| Compound | Symmetry | Case | Method | Remark | Result |
|---|---|---|---|---|---|
| Al$_{5}$As$_{2}$Sb$_{3}$ | Imm2 | - | r2SCAN meta-GGA | - | min. optical phonon freq. at Γ (imag. as negative) 60.62 1/cm |
| WPdNi | Cmcm | - | HSE06 hybrid DFT | without LO-TO splitting | maximum zone-center phonon frequency (no LO-TO splitting) 281 1/cm |
| CdMgSSe | R3m | -1.5% biaxial strain in the (0001) plane | MS-PBEl | - | calculated min. direct gap 1.593 eV |
| GaInSSe | R3m | - | MACE-MPA-0 (machine-learned potential) | doubtful: it relaxed to a cell whose proportions differ from the given one's by over 8%; without LO-TO splitting | maximum zone-center phonon frequency (no LO-TO splitting) 265 1/cm |
| HfIr$_{4}$TiZn$_{2}$ | P4/mmm | - | HISS | - | calculated band gap E$_{g}$ 0.00 eV |
| rocksalt SnTe | Fm$\bar{3}$m | -2.25% uniaxial strain along [001] | GGA-PBEsol | - | min. optical phonon freq. at Γ (imag. as negative) 32.65 1/cm |
| Pb2SiGeC2 | P3m1 | - | r2SCAN meta-GGA | - | density 7.741 g/cc; average nearest-neighbor distance ⟨d$_{NN}$⟩ 2.122 Å; lattice parameter a 3.297 Å; c 12.29 Å; average distance from Ge to its 4 nearest neighbors 2.916 Å; average distance from C to its 4 nearest neighbors 2.114 Å |
| AlAsC$_{2}$Mo$_{4}$ | P$\bar{6}$m2 | on the lattice of Nb4AlC2As | HSE06 hybrid DFT | - | average DOS within approximately ±0.2 eV of the Fermi level 0.536 states/eV per atom |